Computed values

tetragonal platinum palladium silicide PtPdSi (space group P4/nmm, no. 129), neutral antisite Pd on the Si sublattice (Pd_Si), 24-atom supercell, referenced to the pure elements by DFT-r2SCAN => formation enthalpy 2.3 eV
rhombohedral Te4O9 (space group R-3, no. 148), Fe at the Te position (Fe_Te) (6-fold site), 1/8 substitution by DFT-HSE06 (remark: doubtful: the moment doesn't fit the electron count, so bands are partly filled on this k-mesh) => computed widest DOS gap near the Fermi level E_F 1.339 eV, computed occupied-unoccupied gap 0.000 eV, total spin moment m_s of the cell 3 μB, maximum local spin moment 3.051 μB
tetragonal yttrium nickel phosphide YNiP2(100) slab (space group I-4m2, no. 119), film thickness 7.5 Å by DFT-HSE06 => work function 3.9 eV
TiTaO4, (010) film, about 11 Å thick (on the ordered crystal's own axes), with S for the outermost O by DFT-PBEsol => mean nearest-neighbour (NN) spacing 1.982 Å, thickness t measured between outermost atomic centres 11.37 Å, distance from a substituted site to the nearest host atom in the film 2.250 Å
rock salt plutonium monoantimonide(001) slab, film thickness 9.2 Å by PBEsol+SOC => magnetization M 2.3 μ_B/atom
monoclinic Sn2SiSe2S2 (space group Cm, no. 8) by PET-OMAD-S (machine-learned potential) => arithmetic mean of the Voigt and Reuss shear moduli 14.21 GPa, Hill Young's modulus E_H 35.78 GPa, highest Γ-point phonon frequency of the simulation cell 535.7 cm^-1, ν_H 0.259, longitudinal sound velocity v_l (polycrystalline) 3.200 km s⁻¹, transverse wave speed c_T in a polycrystalline solid 1.825 km s⁻¹
trigonal ScBaP2O8 (space group P-3m1, no. 164), neutral P vacancy defect (Vac_P), 36-atom supercell, referenced to the pure elements by DFT-PBEsol => formation enthalpy 14.1 eV
cubic LaOH(110) slab (space group F-43m, no. 216), film thickness 6.0 Å by DFT-HSE06 => computed electronic band gap 4.0 eV
cubic Laves phase Cr2Ti, Si at the Ti position (Si_Ti), 1/8 substitution by r²SCAN+rVV10 => energy of substitution 0.1 eV
tetragonal ordered CdS0.2Se0.8 (space group I-4m2, no. 119) by r²SCAN+rVV10 => electron effective mass 0.10 m0
orthorhombic indium bismuth telluride In2BiTe(001) slab (space group Cmcm, no. 63), film thickness 6.1 Å by HSEsol+SOC (remark: doubtful: this k-mesh is coarse for a metal) => work function 4.6 eV
monoclinic Fe-Ir-Al-Sn compound Fe12Ir2AlSn (space group P2/m, no. 10) by DFT-r2SCAN => D(E) averaged from about 0.4 eV below to about 0.4 eV above E_F 0.517 states/eV per atom, spin polarisation near the Fermi level -30.89 %, maximum local spin moment 3.050 μB, ΔH_mix relative to Fe6IrAl (R-3m) and Fe6IrSn (R-3m) 2.667 meV per atom
orthorhombic ordered CsNa0.5Li0.5Te0.5Se0.5 (space group I2_12_12_1, no. 24) by PET-OMat-S+D3(BJ) (machine-learned potential) => B_0 18 GPa
ZrTiAs2 (space group R3m), neutral Ti vacancy, 28-atom cell by DFT-r2SCAN => mean outward relaxation of the nearest neighbours around the defect 0.003 Å, largest displacement of a host atom 0.143 Å
monoclinic K8BC7 (space group P2, no. 3), dopants far apart by DFT-PBEsol => total spin moment m_s of the cell 2 μB, maximum local spin moment 0.174 μB, energy of the pair relative to the two isolated defects 0.002 eV
triclinic PdSeI2 (space group P-1, no. 2) by DFT-PBEsol => average volume per atom 28 Å3/atom
Ti3VC2N2 (space group C2/m), (010) surface, 6.0 Å film by DFT-HSE06 => computed electronic band gap 0.0 eV
triclinic GaIn6NAs6 (space group P1, no. 1), neutral antisite As on the In sublattice (As_In) (site 3 of 6), 42-atom host supercell by DFT-PBEsol => computed occupied-unoccupied gap 0.000 eV
Cu3Au-type Pt3Ti, Ir at the Ti position (Ir_Ti), 1/8 substitution by DFT-r2SCAN (remark: doubtful) => D(E) averaged from about 0.4 eV below to about 0.4 eV above E_F 0.660 states/eV per atom
In8As5Sb3 (space group Pm), Cd substituting for In (site 8 of 8), 1 in 16 by SevenNet-0+D3(BJ) (machine-learned potential) => energy of substitution 0.1 eV
tetragonal Ti-Ta-W compound TiTaW2 (space group P4mm, no. 99) by DFT-r2SCAN => D(E) averaged from about 0.4 eV below to about 0.4 eV above E_F 1.054 states/eV per atom
BaFeTeO6 (space group P312), neutral O vacancy, 27-atom cell, from the pure elements by DFT-PBEsol (remark: doubtful) => formation enthalpy 3.5 eV
Cu2MoSe4, sheet by DFT-PBEsol => E_vac − E_VBM 5.2 eV
trigonal ordered Hf0.25Zr1.75N (space group P3m1, no. 156) by DFT-PBEsol => average volume per atom 16 Å3/atom